DFT results

| compound | symmetry | case | functional | remark | result |
|---|---|---|---|---|---|
| bixbyite In2O3 | Ia-3 | Mg on In's site next to Si on In's site, charge +1, spin 1/2, on the In site with 6 O at a mean 2.18 Å and the In site with 6 O at a mean 2.19 Å, about C1 symmetry, nucleus: In with 6 O at 2.12 to 2.29 Å, 2.24 Å from the atom with the most spin | DD-PBE0 on HSE06 geometries | a lower, rearranged state exists; the isotropic part lacks core polarization | isotropic ¹¹⁵In hyperfine coupling a -63.2 MHz; axial ¹¹⁵In hyperfine coupling b (A∥ = a + 2b) -2.53 MHz |
| hydrogen-passivated germanium (001) surface with 2×1 periodicity | - | reaction GeH4(g) + H* → GeH3* + H2(g) (exchange with a surface group; the molecule's Ge atom gives one of its own H atoms to the leaving group, and takes the surface's) at a surface Sn atom next to Ge, 2.56 nm² simulation cell | rev-vdW-DF2//r2SCAN+rVV10 | not checked against measurements | adsorption energy before reaction (negative if bound) -0.19 eV; reaction energy (from the separated reactants to the separated products, at the best site found) -0.58 eV |
| α-Al2O3 | R-3c | F on O's site next to Ge on Al's site, in its lowest form at each charge | r²SCAN | the pair may not be bound; not checked against measurements | lowest principal value of the elastic dipole (positive if it expands the crystal) (charge +2, Fermi level at the valence band top) -0.6 eV; middle principal value of the elastic dipole (positive if it expands the crystal) (charge +2, Fermi level at the valence band top) 4.3 eV; highest principal value of the elastic dipole (positive if it expands the crystal) (charge +2, Fermi level at the valence band top) 17.9 eV |
| Ga2SSe2 monolayer, α-In2Se3 structure, selenium-gallium-sulfur-gallium-selenium from the bottom | - | in a form that is polar, but stacked as AbBaC, on its own relaxed lattice | r²SCAN | not checked against measurements | energy relative to the polar form 11.51 meV per 5-atom cell |
| amorphous mixed oxide of indium, gallium and zinc in the atomic proportions 1:1:4 | - | Zn atom (bonded to 4 O; to 5 O without the defect; 2.44 Å from the defect) at an O vacancy with one H 3.6 Å away (charge -1; as H on metal; the missing O was bonded to 2 In and 2 Zn; the metals nearest to the vacant site are In at 1.8 Å, In at 2.1 Å, Zn at 2.3 Å, Zn at 2.4 Å and In at 3.5 Å) | LAK on r2SCAN geometries | such values missed their lab check; a learned potential made the glass; it may ionize in a larger cell; metals trap two of the electrons, and in HSE06 such forms are almost never as stable as charge +1 | quadrupole coupling C_Q of ⁶⁷Zn 37.7 MHz |
| cleavage of the Ge–Ge bond in the Ge cluster model Ge(GeH3)(OH)2-GeH3 by aqueous OH⁻ | - | etchant 1 mol dm⁻³, 1 additional explicit solvent water, associative mechanism | PBE0-D3(BJ)/SMD//B3LYP-D4 | this method missed its lab check; with so few waters the barrier may be far off; ωB97M-V's barriers for Ge and SiGe are far above those from measured etch rates | Gibbs energy barrier at 25 °C (largest rise from the reactants or any minimum reached first) 60.7 kJ/mol; log10 of the Eyring rate per bond in s⁻¹ (25 °C, 1 mol/L of etchant) 2.2 |
| dititanium nitride | P42/mnm, no. 136 | Y impurity, Δμi ≤ 0 and vacancy E_f ≥ 0 as the only bounds on the rich limits, no limits from other compounds | r²SCAN | this method missed its lab check | equilibrium activation energy of diffusion by Ti vacancies, from its most stable site (Ti-rich) 5.96 eV; equilibrium activation energy of diffusion by Ti vacancies, from its most stable site (N-rich) 3.76 eV |
| bare (-111) surface of monoclinic HfO2 | - | surface Hf atom (bonded to 6 O, and to N of the adsorbate; 0.9 Å below the adsorbate-free surface's top heavy atom; one of 2 alike) beside the adsorbed product of the step SiH(NMe2)3 → SiH(NMe2)2* + NMe2*, surface coverage 0.76 nm⁻² | HSE06 ΔSCF on r2SCAN+rVV10 geometries | its lab check passed, but had no case like this; its calibration, in a metal, may not carry over; the product may have lower forms; less sure for a transition metal in a compound | core-level Hf 4f7/2 binding energy (from the vacuum level of the adsorbate-free surface, calibrated to one measured line) 21.79 eV |
| gallium(III) nitride | - | Sc(Ga)-P(N) complex, spin state with total moment 1 μB for defect charge +1 and 0 μB for defect charge 0 | r2SCAN + one-dimensional multiphonon theory with HSE06 coupling | the pair isn't bound at some charges; one charge would lose its carrier to a band; such values missed their lab check badly, and real capture can be far faster | direct multiphonon capture cross-section at 300 K (hole capture at charge 0) 2.4e-18 cm² |
| a-In-Zn-O (cation ratio In:Zn = 5:1) | - | In atom (with a share of the trapped electrons; neighbours O at 2.16, 2.26, 2.26 and 2.37 Å; H at 2.21 Å; nearest metal In at 2.77 Å; 1.86 Å from the defect) at an O vacancy holding one H (charge -1; as H on metal; the missing O was bonded to 4 In; nearest metals In at 1.9 Å, In at 2.0 Å, In at 2.3 Å, In at 2.9 Å and Zn at 3.7 Å) | LAK on r2SCAN geometries | such values missed their lab check, which had only other elements; a learned potential made the glass; it may ionize in a larger cell; metals trap two of the electrons, and in HSE06 such forms are almost never as stable as charge +1 | quadrupole coupling C_Q of ¹¹⁵In -307 MHz; field-gradient asymmetry η 0.29 |
| clean (110) surface of molybdenum | - | gain peak (mostly the C-C stretch of CH bonded to two C and Ru) in the infrared difference spectrum (after less before, reacting groups only, field normal to the surface, 20 cm-1 line width) of the step RuCp2 → Ru(C5H5)* + C5H5*, slab model with a cell area of 1.1 nm² | r2SCAN+rVV10 | such values missed their lab check in r2SCAN+rVV10; the product may have lower forms | harmonic wavenumber 1131 cm-1 |
| tetragonal (P42/nmc) Hf0.25Zr0.75O2 with La on 12.5% of the cation sites and compensating vacancies on 3.12% of the O sites | - | stress-free, one quasi-random Zr21Hf7La4O62 cell | r²SCAN | not checked against measurements; the tetragonal cell is distorted, and is tetragonal only on average | shortest edge of the pseudocubic cell 5.178 Å; middle edge of the pseudocubic cell 5.194 Å; longest edge of the pseudocubic cell 5.197 Å |